Calculated properties

| Formula | Functional | Remark | Result |
|---|---|---|---|
| cyclo-C(CHCH3)CHCHCHCH_ads at the Al/Co-terminated CoAl(110) surface | rev-vdW-DF2 | - | zero-point energy change on adsorption (ΔZPE) 0 eV; net Bader charge of the adsorbate -0.87 e; adsorption-induced work function change at a coverage of one adsorbate per 0.91 nm² -1.02 eV; highest harmonic vibrational frequency of the adsorbate 3078 1/cm |
| WOI2/W(110) | rev-vdW-DF2 | some starts fell apart, so it may be short-lived | zero-point energy change on adsorption (ΔZPE) 0.02 eV; net Bader charge of the adsorbate -1.11 e; adsorption-induced work function change at a coverage of one adsorbate per 1.14 nm² -0.45 eV; highest harmonic vibrational frequency of the adsorbate 689 1/cm |
| SiBr2 adsorbed on Mo(110) | rev-vdW-DF2 | some starts fell apart, so it may be short-lived | zero-point energy change on adsorption (ΔZPE) 0.02 eV; net Bader charge of the adsorbate -0.59 e; adsorption-induced work function change at a coverage of one adsorbate per 1.12 nm² 0.13 eV; highest harmonic vibrational frequency of the adsorbate 359 1/cm |
| cyclo-CH(SiCl3)CHCHCHCH_ads at the Co/Si-terminated CoSi2(110) surface | rev-vdW-DF2 | - | zero-point energy change on adsorption (ΔZPE) 0.03 eV; net Bader charge of the adsorbate -1.20 e; adsorption-induced work function change at a coverage of one adsorbate per 1.21 nm² -0.26 eV; highest harmonic vibrational frequency of the adsorbate 3097 1/cm |
| CH3CH2CH2CH3 on the Si-terminated (021) facet of TiSi2 in the C49 structure (axis convention a < c < b) | rev-vdW-DF2 | - | zero-point energy change on adsorption (ΔZPE) 0.01 eV; net Bader charge of the adsorbate -0.06 e; adsorption-induced work function change at a coverage of one adsorbate per 1.36 nm² -0.07 eV; highest harmonic vibrational frequency of the adsorbate 2995 1/cm |
| SiF3I adsorbed on Si-terminated NbSi2(10-12) | rev-vdW-DF2 | - | zero-point energy change on adsorption (ΔZPE) 0.01 eV; net Bader charge of the adsorbate -0.04 e; adsorption-induced work function change at a coverage of one adsorbate per 1.53 nm² -0.20 eV; highest harmonic vibrational frequency of the adsorbate 945 1/cm |
| MoCl3 adspecies on the Si termination of tetragonal MoSi2(112) | rev-vdW-DF2 | some starts fell apart, so it may be short-lived | zero-point energy change on adsorption (ΔZPE) 0.03 eV; net Bader charge of the adsorbate -1.41 e; adsorption-induced work function change at a coverage of one adsorbate per 1.24 nm² 0.68 eV; highest harmonic vibrational frequency of the adsorbate 310 1/cm |
| ZnCl2/Ru(0001) | rev-vdW-DF2 | some starts fell apart, so it may be short-lived | zero-point energy change on adsorption (ΔZPE) 0 eV; net Bader charge of the adsorbate -0.33 e; adsorption-induced work function change at a coverage of one adsorbate per 1.02 nm² -0.02 eV; highest harmonic vibrational frequency of the adsorbate 254 1/cm |
| AlCpI2 adsorbed on Al-terminated Al3Ti(110) | rev-vdW-DF2 | some starts fell apart, so it may be short-lived | zero-point energy change on adsorption (ΔZPE) -0.02 eV; net Bader charge of the adsorbate -1.26 e; adsorption-induced work function change at a coverage of one adsorbate per 1.4 nm² 0.00 eV; highest harmonic vibrational frequency of the adsorbate 3131 1/cm |
| SiCl3OH adsorbed on Ru/Si-terminated CsCl-type RuSi(110) | rev-vdW-DF2 | - | zero-point energy change on adsorption (ΔZPE) 0.01 eV; net Bader charge of the adsorbate -0.02 e; adsorption-induced work function change at a coverage of one adsorbate per 0.97 nm² -0.38 eV; highest harmonic vibrational frequency of the adsorbate 3352 1/cm |
| CH3N(CH3)CH2CHCH2 on the Al-terminated (001) surface of θ-phase CuAl2 | rev-vdW-DF2 | - | zero-point energy change on adsorption (ΔZPE) 0.04 eV; net Bader charge of the adsorbate -1.45 e; adsorption-induced work function change at a coverage of one adsorbate per 1.46 nm² -0.60 eV; highest harmonic vibrational frequency of the adsorbate 3035 1/cm |
| AlF3 adsorbed on Al-terminated γ-TiAl(110) | rev-vdW-DF2 | - | zero-point energy change on adsorption (ΔZPE) 0.01 eV; net Bader charge of the adsorbate -1.16 e; adsorption-induced work function change at a coverage of one adsorbate per 1.37 nm² 0.57 eV; highest harmonic vibrational frequency of the adsorbate 770 1/cm |
| CH3F on the mixed aluminum/iridium-terminated IrAl (110) surface | rev-vdW-DF2 | - | zero-point energy change on adsorption (ΔZPE) 0.03 eV; net Bader charge of the adsorbate -0.09 e; adsorption-induced work function change at a coverage of one adsorbate per 1.02 nm² -0.75 eV; highest harmonic vibrational frequency of the adsorbate 3082 1/cm |
| BH2N(C(CH3)(NCH3))(CH3)(ads) on Ir(111) | rev-vdW-DF2 | a bond is so stretched that an adsorbate may be little more than its pieces; some starts fell apart, so it may be short-lived | zero-point energy change on adsorption (ΔZPE) -0.03 eV; net Bader charge of the adsorbate -0.22 e; adsorption-induced work function change at a coverage of one adsorbate per 1.03 nm² -1.41 eV; highest harmonic vibrational frequency of the adsorbate 3048 1/cm |
| CH2CCH2/Pt(111) | rev-vdW-DF2 | - | zero-point energy change on adsorption (ΔZPE) 0.09 eV; net Bader charge of the adsorbate 0.00 e; adsorption-induced work function change at a coverage of one adsorbate per 1.29 nm² -0.60 eV; highest harmonic vibrational frequency of the adsorbate 3051 1/cm |
| SiH3OC(CH3)(CHC(CH3)(O)) adsorbed on Sc/Si-terminated ScSi(010) (axes c < a < b) | rev-vdW-DF2 | the program warned about an electronic state; a lower, chelated state may have been missed | zero-point energy change on adsorption (ΔZPE) -0.1 eV; net Bader charge of the adsorbate -2.10 e; adsorption-induced work function change at a coverage of one adsorbate per 1.16 nm² 0.57 eV; highest harmonic vibrational frequency of the adsorbate 3063 1/cm |
| (CH3)3CNH2 adsorbed on N/Ti-terminated TiN(100) | rev-vdW-DF2 | - | zero-point energy change on adsorption (ΔZPE) 0.05 eV; net Bader charge of the adsorbate -0.01 e; adsorption-induced work function change at a coverage of one adsorbate per 1.07 nm² -0.68 eV; highest harmonic vibrational frequency of the adsorbate 3376 1/cm |
| HCOOH/Rh(111) | rev-vdW-DF2 | some starts fell apart, so it may be short-lived | zero-point energy change on adsorption (ΔZPE) 0.01 eV; net Bader charge of the adsorbate -0.02 e; adsorption-induced work function change at a coverage of one adsorbate per 1.01 nm² -0.65 eV; highest harmonic vibrational frequency of the adsorbate 3004 1/cm |
| H2O adsorbed on Si-terminated PtSi(011) (axes b < a < c) | rev-vdW-DF2 | - | zero-point energy change on adsorption (ΔZPE) 0.08 eV; net Bader charge of the adsorbate -0.03 e; adsorption-induced work function change at a coverage of one adsorbate per 1.58 nm² -0.43 eV; highest harmonic vibrational frequency of the adsorbate 3486 1/cm |
| CH3OH on the Si-terminated IrSi(011) surface (axes b < a < c) | rev-vdW-DF2 | - | zero-point energy change on adsorption (ΔZPE) 0.05 eV; net Bader charge of the adsorbate -0.06 e; adsorption-induced work function change at a coverage of one adsorbate per 1.57 nm² -0.60 eV; highest harmonic vibrational frequency of the adsorbate 3285 1/cm |
| Si(CH3)3(OCH(CH2N(CH3)2)(CH3)) adsorbed on Ni(111) | rev-vdW-DF2 | - | zero-point energy change on adsorption (ΔZPE) 0.01 eV; net Bader charge of the adsorbate 0.06 e; adsorption-induced work function change at a coverage of one adsorbate per 1.32 nm² -0.95 eV; highest harmonic vibrational frequency of the adsorbate 3039 1/cm |
| SiI3OC(CH3)(CHC(CH3)(O)) adsorbed on Si-terminated NiSi2(111) | rev-vdW-DF2 | a lower, chelated state may have been missed | zero-point energy change on adsorption (ΔZPE) 0 eV; net Bader charge of the adsorbate -1.35 e; adsorption-induced work function change at a coverage of one adsorbate per 1.54 nm² -0.20 eV; highest harmonic vibrational frequency of the adsorbate 3078 1/cm |